First-principles data

| Formula | Symmetry | Method | Calculated min. direct gap [eV] | Density [g/cm³] | E_hull (compound itself excluded from the hull) [meV atom⁻¹] |
|---|---|---|---|---|---|
| V2Ti5O13 | P-1 | r2SCANh | 1.67 | 4.40 | 13 |